Simulation summary

PBEsol gives the step edge parallel to [1-11] between (110) terraces of tungsten silicide (C11b structure, unreconstructed, one layer high, from the vicinal (4 3 -1) surface with terraces 13.7 Å wide, third lowest-energy edge termination in PBEsol at midway chemical potentials, whose least coordinated atom is W with 5 neighbours, with 1 fewer Si atom per period than the crystal and its terraces would have, for the W atom with 5 neighbours within 3.13 Å) an outward displacement from the bulk site (normal to the vicinal surface) of -0.21 Å, a mean change in its bond lengths from the bulk of -3.7 % and a centre of its occupied d states (relative to the Fermi level) of -2.05 eV.
RPBE predicts that a single yttrium adatom on a bare RuAl(110) surface (remark: the same calculation in r2SCAN+rVV10 missed its lab check on metal adatoms) has an adsorption energy from the free atom (negative if bound) of -5.023 eV.
r2SCAN+rVV10 predicts that polar orthorhombic (Pca21) HfO2 with Y on 6.25% of the cation sites and compensating vacancies on 1.56% of the O sites ((001) film at -2% biaxial strain, one quasi-random Hf30Y2O63 cell, uniform polarization reversal with oxygen crossing the cation planes, through Pbcm) (remark: not checked against measurements) has a switching barrier of 145.3 meV per formula unit, an energy of the reversed state relative to the start, with the dopants left in place of 2.6 meV per formula unit and a spontaneous polarization (half the charge switched along c) of 66.7 μC/cm².
HSE06 on r2SCAN geometries predicts that an O atom (bonded to 1 In, 1 Ga and 1 Zn at 1.83 to 2.06 Å) in a-In–Ga–Zn–O with cation ratio In:Ga:Zn = 1:3:6 (defect-free, quenched sample 8) (remark: such values missed their lab check; a learned potential made the glass) has a quadrupole coupling C_Q of ¹⁷O of 4.58 MHz.
HSE06+D3(BJ)//r2SCAN+rVV10 gives a 6-atom Ag cluster on the hydroxylated m-HfO2 (-111) surface, with terminal and bridging OH coverages of 2.3 and 2.3 nm⁻² (lowest form found, unreacted with the surface) (remark: the same calculation in r2SCAN+rVV10 missed its lab check) a binding energy per atom against isolated adatoms (positive if bound) of 1.14 eV, a binding energy per atom against free atoms (positive if bound) of 1.87 eV and an energy to split into adsorbed clusters of 4 and 2 atoms of 0.97 eV.
LC-ωPBE-D3(BJ)/SMD//B3LYP-D4 predicts that the aqueous cleavage of the Si-H bond of SiH(GeH3)2-H (a cluster model of SiGe) by water (helped by H3PO4) (3 further explicit waters, etchant at 1 mol/L, direct path with no adduct) (remark: this method missed its lab check) has a Gibbs energy of the reactant complex relative to the separated reactants (25 °C) of 22.7 kJ/mol, a Gibbs energy of the transition state relative to the separated reactants (Si-O forms, Si-H breaks and 4 H transfers, 25 °C) of 133.9 kJ/mol and a Gibbs energy of the product complex relative to the separated reactants (25 °C) of -23.7 kJ/mol.
HSE06 on r2SCAN geometries gives an additional molybdenum atom in the amorphous TeO2 matrix (charge +6, Fermi level at mid-gap, mean over cells' lowest sites) (remark: not checked against measurements; a learned potential made the glass) a solution energy (against a free Mo atom) of -5.88 eV.
rev-vdW-DF2//r2SCAN+rVV10 predicts that a neutral N atom on Si's site in hydrogen-terminated Si(111) surface (1.15 nm² cell) (remark: r2SCAN+rVV10 missed its lab check; includes a rearrangement of the surface) has a segregation energy from the eighth atomic layer to the top atomic layer (negative if favourable) of -0.87 eV, a segregation energy from the eighth atomic layer to the second atomic layer (negative if favourable) of -0.59 eV, a segregation energy from the eighth atomic layer to the third atomic layer (negative if favourable) of -0.38 eV and a segregation energy from the eighth atomic layer to the fourth atomic layer (negative if favourable) of -0.12 eV.
harmonic transition-state theory on RPBE//rev-vdW-DF2 predicts that HCOOH* decomposition to COOH* and H* on the (0001) face of ruthenium carrying 2.5 acetylacetonate groups per square nanometer (1.59 nm² cell, acac: acetylacetonate) (remark: the saddle is mainly another motion than the bond's breaking) has a log10 of the backward rate constant in s⁻¹ (300 °C, per site at unit coverages) of -1.8.
HSE06 gives the phosphorus–arsenic complex (P_N–As_N) in gallium mononitride (charge +1, spin 1/2, about C1 symmetry, nucleus: P with 4 Ga at 2.23 to 2.28 Å, part of the defect, 3.0 Å from the atom with the most spin) (remark: the isotropic part lacks core polarization) a principal ³¹P hyperfine value (smallest in size) of 67.0 MHz, a principal ³¹P hyperfine value (middle in size) of 70.1 MHz and a principal ³¹P hyperfine value (largest in size) of 386 MHz.
r2SCAN predicts that a-InGaZnO (In:Ga:Zn = 3:1:2) with one O atom replaced by F (at an O site originally bonded to Zn at 1.93 Å, Zn at 1.94 Å, In at 2.05 Å) (remark: a learned potential made the glass; not checked against measurements; one site in one model) has a Fermi level, counted upwards from the conduction band minimum, at which the ion takes two electrons and parts into a neutral O vacancy and a distant ion (charge +1) of 0.85 eV.
HSE06 at r2SCAN's lattice gives the hydrogen–zirconium complex (H_i–Zr_Ga) in beta-gallium sesquioxide (C2/m) (charge 0, at a 6-fold site of Ga, Cs symmetry, local vibrational mode: the 2nd highest of 3) a harmonic wavenumber (80-site cell, one k-point) of 1283 cm-1.